First-principles data

NaBa₈Cu₃(AsO₄)₇(SO₄) (Pm) | r2SCAN+U | bulk elastic modulus 55 GPa